hexagonal BaAlSi in P-6m2, no. 187, (11-20) surface plane, 10.7 Å thick / DFT (PBEsol) / computed E_g: 0.0 eV
monoclinic NaLi3C2O6 in C2/m, no. 12 / DFT (r2SCAN) (remark: doubtful: it includes the strain energy of another functional's geometry) / mixing enthalpy with respect to C2/m Na2CO3 and C2/m Li2CO3: 43.21 meV atom⁻¹
BiSbS2Br2 in Pmn21 / PBE+D4 / conduction-band effective mass: 0.39 m_e
vanadium diselenide (VSe2), two-dimensional crystal / DFT (r2SCAN) (remark: doubtful) / max. atomic spin moment m_s: 1.264 Bohr magnetons
gallium(II) telluride (GaTe), Sb_Te defect in a sheet, 1 out of 18 / DFT (PBE) / lattice parameter a: 4.151 Å / vertical height h between the lowest and highest atoms: 5.073 Å / average distance from the impurity site to the 3 nearest atoms: 2.638 Å / areal strain based on area per atom: 1.013 %
CsCl-type LiAg, (1 1 0) surface plane, 11.2 Å thick / rSCAN / E_vac − E_F: 3.7 eV
orthorhombic Ti4PdPt3Sn2Si2 in Cmm2, no. 35 / rSCAN / mean atomic volume: 18 Å3/atom
RhCo2, slab cut parallel to the (001) plane, approx. thickness: 12 Å, orientation: {110} (parent cubic basis), substitution: Pt for outermost Co / DFT (PBE) / density of states within about 0.2 eV of the Fermi energy: 1.390 states/eV per atom / spin polarization P close to the Fermi level: -17.46 % / max. atomic spin moment m_s: 1.825 Bohr magnetons
orthorhombic Pb5SSe4 in Immm, no. 71, (0 1 0) surface plane, 12.4 Å thick / DFT (PBEsol) (remark: doubtful: it includes the strain energy of another functional's geometry) / surface energy: 0.2 J m-2
monoclinic Hf2TiVN4 in P2/m, no. 10 / DFT (r2SCAN) / density of states within about 0.4 eV of the Fermi energy: 0.289 states/eV per atom / max. atomic spin moment m_s: 1.647 Bohr magnetons
ferroelectric LiTaO3 in R3c, (11-20) surface, 7.7 Å film / DFT (PBE) (remark: doubtful: it includes the strain energy of another functional's geometry) / surface energy: 1.3 J m-2
high-temperature clinoenstatite (MgSiO3) in C2/c / PBE+D3(BJ) (remark: doubtful: it includes the strain energy of another functional's geometry) / E_f: -2.8 eV per atom; vs measured: MgSiO3 (enstatite, Pbca): formation enthalpy -1547.8 kJ/mol, or -3.2084 eV/atom (298 K)
triclinic Sn6Ge3Si5 in P1, no. 1, Bi_Sn defect (site 5 of 6), 1 out of 12 / DFT (r2SCAN) (remark: doubtful) / density of states within about 0.4 eV of the Fermi energy: 0.143 states/eV per atom
monoclinic Si13C3 in Pm, no. 6, neutral Cu_i defect, 32-atom host supercell, Si-rich regime / DFT (r2SCAN) (remark: doubtful: it includes the strain energy of another functional's geometry) / formation enthalpy: 0.7 eV
tetragonal stannic oxide (SnO2) in P4_2/nmc, no. 137, neutral V_O defect, supercell size: 24 atoms / PBE0@PBE / computed maximum bandgap in the neighbourhood of the Fermi energy: 2.397 eV / computed occupied-unoccupied gap: 2.397 eV; vs measured: undoped SnO2 (P42/mnm): band gap 3.6 eV (bulk)
germanium monotelluride (GeTe), slab cut parallel to the (11-20) plane, approximately 13 Å thick, with Cd on the outermost Ge sites / hybrid DFT (HSE06) / ionization energy: 5.0 eV